First-principles data

PBEsol+SOC run on orthorhombic tungsten vanadium silicide (WVSi2) (Pmm2) finished: electronic density of states near the Fermi level (within about 0.2 eV) = 0.633 states/eV per atom
r²SCAN run on cubic tin carbide (Sn7C) (P-43m), -1.5% biaxial strain in the (001) plane finished: electronic density of states near the Fermi level (within about 0.2 eV) = 0.256 states/eV per atom, ΔE vs. the undeformed cell = 2.641 meV/atom, half-trace of the in-plane stress tensor (compression negative) = -0.973 GPa
PBE run on Sb3GaAs4 (P3m1) finished: electronic density of states near the Fermi level (within about 0.2 eV) = 0.319 states/eV per atom
LDA run on NbWMo2 (P2/m), +2% biaxial strain in the (001) plane finished: electronic density of states near the Fermi level (within about 0.2 eV) = 0.479 states/eV per atom, mean magnitude of the group velocity on the Fermi surface = 7.215 10⁵ m/s, ΔE vs. the undeformed cell = 16.25 meV/atom, half-trace of the in-plane stress tensor (compression negative) = 8.106 GPa
PBEsol run on orthorhombic ordered PbGe0.5Sn0.5 (Pmm2) finished: electronic density of states near the Fermi level (within about 0.2 eV) = 0.264 states/eV per atom
PBEsol run on CoPdGe2 (Pmn21) finished: electronic density of states near the Fermi level (within about 0.2 eV) = 0.370 states/eV per atom
PBE run on monoclinic intermetallic In3Sn2 (C2/m) finished: electronic density of states near the Fermi level (within about 0.2 eV) = 0.483 states/eV per atom
LDA run on orthorhombic ordered Ge0.25Si0.75C (Pmm2), -2% biaxial strain in the (001) plane finished: electronic density of states near the Fermi level (within about 0.2 eV) = 0.187 states/eV per atom, ΔE vs. the undeformed cell = 11.63 meV/atom, half-trace of the in-plane stress tensor (compression negative) = -8.894 GPa
r²SCAN run on monoclinic zirconium tungsten molybdenum nitride (Zr2WMoN4) (Cm), +1% biaxial strain in the (001) plane, other dimensions held finished: electronic density of states near the Fermi level (within about 0.2 eV) = 0.286 states/eV per atom, ΔE vs. the undeformed cell = 4.827 meV/atom, half-trace of the in-plane stress tensor (compression negative) = 7.112 GPa
PW91 run on trigonal Si3CGe2 (P3m1) finished: electronic density of states near the Fermi level (within about 0.2 eV) = 0.113 states/eV per atom
WC run on tetragonal rubidium lead indium phosphide (RbPbInP2) (P-4m2) finished: electronic density of states near the Fermi level (within about 0.2 eV) = 0.327 states/eV per atom
PBEsol run on MnCoPdPt (Pmm2), on the lattice of MnCoPdNi finished: electronic density of states near the Fermi level (within about 0.2 eV) = 1.075 states/eV per atom, mean magnitude of the group velocity on the Fermi surface = 2.521 10⁵ m/s, spin polarization P close to the Fermi level = -15.20 %, maximum local spin moment = 3.320 Bohr magnetons
r²SCAN run on Co2FeSi (Fm-3m) (remark: doubtful) finished: electronic density of states near the Fermi level (within about 0.2 eV) = 0.178 states/eV per atom, spin polarization P close to the Fermi level = 59.91 %
WC run on trigonal ordered Sn1.5Si1.5C (P3m1) finished: electronic density of states near the Fermi level (within about 0.2 eV) = 0.352 states/eV per atom
PBEsol run on TiN (Fm-3m), on the lattice of VN finished: electronic density of states near the Fermi level (within about 0.2 eV) = 0.352 states/eV per atom, mean magnitude of the group velocity on the Fermi surface = 8.131 10⁵ m/s
optB88-vdW run on orthorhombic intermetallic Ti2CuAl (Cmmm), at 4 GPa finished: electronic density of states near the Fermi level (within about 0.2 eV) = 1.045 states/eV per atom, mean magnitude of the group velocity on the Fermi surface = 3.026 10⁵ m/s
PBE+D3(BJ) run on tetragonal Al2AsN (P4/mmm), -4.5% uniaxial strain along [100] finished: electronic density of states near the Fermi level (within about 0.2 eV) = 0.144 states/eV per atom, ΔE vs. the undeformed cell = 18.12 meV/atom, uniaxial stress (+ tensile, − compressive) = -10.76 GPa
PBEsol run on monoclinic bismuth ruthenium iron oxide (Bi2RuFeO6) (C2/m), at 1.5 GPa finished: electronic density of states near the Fermi level (within about 0.2 eV) = 0.600 states/eV per atom, spin polarization P close to the Fermi level = -34.46 %, maximum local spin moment = 2.979 Bohr magnetons
PBE run on hexagonal PTaC2 (P6_3mc) finished: electronic density of states near the Fermi level (within about 0.2 eV) = 0.697 states/eV per atom
MS2 run on cubic intermetallic Li2AuGa (F-43m) finished: electronic density of states near the Fermi level (within about 0.2 eV) = 0.289 states/eV per atom, mean magnitude of the group velocity on the Fermi surface = 10.58 10⁵ m/s
PBEsol run on C15 ScNi2 finished: electronic density of states near the Fermi level (within about 0.2 eV) = 0.725 states/eV per atom
RPBE run on MnSbO3 (R3m), -2% biaxial strain in the (0001) plane (remark: doubtful) finished: electronic density of states near the Fermi level (within about 0.2 eV) = 0.133 states/eV per atom, spin polarization P close to the Fermi level = 100 %
r2SCAN+SOC run on Ag3Zn3Pb2 (Pmm2) finished: electronic density of states near the Fermi level (within about 0.2 eV) = 0.319 states/eV per atom
PW91 run on TiHfSi4 (F222) finished: electronic density of states near the Fermi level (within about 0.2 eV) = 0.348 states/eV per atom
r2SCAN+rVV10 run on hexagonal tantalum molybdenum selenide (TaMoSe4) (P-6m2) finished: electronic density of states near the Fermi level (within about 0.2 eV) = 0.408 states/eV per atom
LDA run on Bi2CoNiO6 (P4mm) finished: electronic density of states near the Fermi level (within about 0.2 eV) = 0.724 states/eV per atom, maximum local spin moment = 0.000 Bohr magnetons
PBE+D3(BJ) run on InLiO (P4/mmm) finished: electronic density of states near the Fermi level (within about 0.2 eV) = 0.138 states/eV per atom
rev-vdW-DF2 run on TaWSi4 (C2/m), +2.4% biaxial strain in the (010) plane, other dimensions held finished: electronic density of states near the Fermi level (within about 0.2 eV) = 0.268 states/eV per atom
PBE run on MoSi2-type Au2Al (I4/mmm) finished: electronic density of states near the Fermi level (within about 0.2 eV) = 0.241 states/eV per atom, mean magnitude of the group velocity on the Fermi surface = 11.37 10⁵ m/s
LDA run on MoReTe4 (P-6m2) finished: electronic density of states near the Fermi level (within about 0.2 eV) = 0.633 states/eV per atom, maximum local spin moment = 0.002 Bohr magnetons
PBE run on rhombohedral sodium bismuth ruthenium oxide (NaBiRu2O6) (R3) finished: electronic density of states near the Fermi level (within about 0.2 eV) = 0.475 states/eV per atom, spin polarization P close to the Fermi level = -38.58 %, energy relative to the P4mm phase = -38.46 meV/atom
PBE+D3(BJ) run on trigonal AgGaSeTe (P3m1) finished: electronic density of states near the Fermi level (within about 0.2 eV) = 0.431 states/eV per atom